DFT results

compound & space group & case & functional & remark & a_iso(²⁷Al) [MHz] & ²⁷Al anisotropic hyperfine constant b (A∥ = a + 2b) [MHz] \\
\hline
wurtzite AlN & P63mc & Ni on Al's site, charge +1, spin 1, about C3v symmetry, nucleus: Al with 4 N at 1.88 to 1.90 Å, 3.14 Å from the atom with the most spin, mean of 6 alike & r2SCAN on HSE06 geometries & may be spin-contaminated; the isotropic part lacks core polarization & 2.16 & 0.99 \\
α-aluminum oxide & - & rhodium interstitial, charge +2, spin 1/2, about Ci symmetry, nucleus: Al with 6 O at 1.80 to 2.10 Å, 2.86 Å from the atom with the most spin, mean of 2 alike & hybrid DFT (HSE06) & the isotropic part lacks core polarization & -2.93 & 0.67 \\
MgO & Fm-3m & Al on Mg's site next to Ti on Mg's site, charge +1, spin 1, about C2v symmetry, nucleus: Al with 6 O at 1.95 to 1.97 Å, part of the defect, 3.0 Å from the atom with the most spin & hybrid DFT (HSE06) & the isotropic part lacks core polarization & 11.1 & 0.64 \\
HZO & Pc & aluminum–scandium defect pair (Al_{Zr}–Sc_{Hf}), polar orthorhombic phase, Hf and Zr in alternate (001) planes, charge -1, spin 1/2, about C1 symmetry, nucleus: Al with 6 O at 1.92 to 2.00 Å, part of the defect, 1.94 Å from the atom with the most spin & PBEsol on HSE06 geometries & this charge is never the stable one; the isotropic part lacks core polarization & -23.7 & 0.78 \\
monoclinic hafnia & - & aluminum–yttrium defect pair (Al_{Hf}–Y_{Hf}), charge -1, spin 1/2, about C1 symmetry, nucleus: Al with 6 O at 1.85 to 2.16 Å, part of the defect, 1.88 Å from the atom with the most spin & r2SCAN on HSE06 geometries & this charge is never the stable one; the isotropic part lacks core polarization & -12.7 & 0.73 \\
4H-silicon carbide & P63mc & aluminum at the silicon position complexed with vanadium at the silicon position, 4H polytype, charge -1, spin 1/2, on the hexagonal site of Si and the quasi-cubic site of Si, about Cs symmetry, nucleus: Al with 4 C at 1.97 to 2.00 Å, part of the defect, 3.09 Å from the atom with the most spin & DD-PBE0 on HSE06 geometries & the isotropic part lacks core polarization & -1.89 & -0.69 \\
cubic carbon & Fd-3m & aluminum–nitrogen defect pair (Al_{C}–N_{C}), charge +1, spin 1/2, about Cs symmetry, nucleus: Al with 1 N at 1.76 Å and 3 C at 1.76 to 1.80 Å, part of the defect, 1.79 Å from the atom with the most spin & hybrid DFT (HSE06) & probably depends on the cell's size; the isotropic part lacks core polarization & -43.4 & 21.8 \\
tetragonal hafnium silicate & I41/amd & aluminum–hydrogen defect pair (Al_{Si}–H_{i}), charge -1, spin 1/2, about C1 symmetry, nucleus: Al with 4 O at 1.73 to 1.75 Å and 1 H at 1.93 Å, part of the defect, 1.93 Å from the atom with the most spin & DD-PBE0 on HSE06 geometries & this charge is never the stable one; the isotropic part lacks core polarization & -26.1 & 2.39 \\